Computed values

AgBS₂ (R3c, rhombohedral)
functional: r2SCAN
static ε_r: 7

Ca2BN2F (Pnma)
functional: r2SCAN
static ε_r: 10

In₂SeS (P3m1, trigonal)
functional: r²SCAN and r²SCAN+rVV10
static ε_r: 10

MgHgSe2 (Pna21)
functional: r²SCAN and r²SCAN+rVV10
static ε_r: 12